OsO3F2 (P21/c) by r2SCAN+rVV10 → mean Bader basin volume (Os) 9.3 Å³, mean Bader basin volume (O) 13.9 Å³, mean Bader basin volume (F) 12.6 Å³
Ca2Rh3PdGe4 (P-4m2) by r²SCAN → mean Bader basin volume (Ca) 13.4 Å³, mean Bader basin volume (Rh) 21.3 Å³, mean Bader basin volume (Pd) 19.9 Å³, mean Bader basin volume (Ge) 17.4 Å³
BiSbSe3 (Pnma) by r2SCAN+rVV10 → mean Bader basin volume (Bi) 24.6 Å³, mean Bader basin volume (Sb) 24.8 Å³, mean Bader basin volume (Se) 33.0 Å³
ZnGa₄Al₄ (I4/mmm) by r²SCAN → mean Bader basin volume (Zn) 15.6 Å³, mean Bader basin volume (Ga) 18.4 Å³, mean Bader basin volume (Al) 14.4 Å³